Computed values

amorphous SiO2 with 2.1 OSiMe3 and 2.1 OH per nm², etch step (*O)3Si(OSi(CH3)3) + HCl(g) → (*O)2SiCl(OSi(CH3)3) + *OH (HCl breaking the Si-O back bond), at the Si that starts bonded to O at 1.59, O at 1.61, O at 1.65 and O at 1.65 Å, whose 1.65 Å bond breaks, 1.45 nm² cell / r²SCAN+rVV10 (remark: one patch of a glass that a learned potential made; one site of one small amorphous model; charges from the smooth valence density) / q<sub>Bader</sub>(TS) summed over the atoms from the gas -0.04 e / overall Bader (AIM) charge on the atoms of gas-phase origin with the products adsorbed on the surface -0.10 e